Computed values

PET-OMat, quasi-harmonic to first order, on a structure that the potential relaxed and DFT didn't run on PaNi2 [Fd-3m, #227] finished: orientationally averaged coefficient of linear thermal expansion α at 300 K from a machine-learned interatomic potential = 16.6 ppm/°C, linear thermal expansivity α averaged over 300–1000 K with a machine-learned force field = 17.0 ppm/°C, average Grüneisen parameter at 300 K from a machine-learning potential = 2.86, thermal pressure coefficient αK_T at 300 K (MLIP) = 7.56 MPa/K, αa(300 K) from a machine-learned interatomic potential = 16.6 ppm/°C, MLIP-predicted axial thermal expansion coefficient αb at 300 K = 16.6 ppm/°C